monoclinic La4N2Se3 in #15, S_N, 1 in 8 | HSE06 hybrid DFT | calculated widest gap in the density of states around E_F: 2.368 eV | calculated HOMO-LUMO energy gap ΔE_HL: 0.000 eV
orthorhombic magnesium orthogermanate in #55 | HSE06 hybrid DFT | calculated widest gap in the density of states around E_F: 5.412 eV | calculated HOMO-LUMO energy gap ΔE_HL: 5.412 eV [experimental value: Mg2GeO4 (spinel, Fd-3m): optical gap = 5.1 eV (film, spectroscopic ellipsometry)]
monoclinic Al5In3N8 in #8, Sc_In (site 3 of 3), 1 in 9 | r2SCANh | calculated widest gap in the density of states around E_F: 3.060 eV | calculated HOMO-LUMO energy gap ΔE_HL: 3.060 eV
hexagonal Bi2O9Si3 in #176, B_Si, 1 in 6 | HSE06 hybrid DFT | calculated widest gap in the density of states around E_F: 4.567 eV | calculated HOMO-LUMO energy gap ΔE_HL: 0.000 eV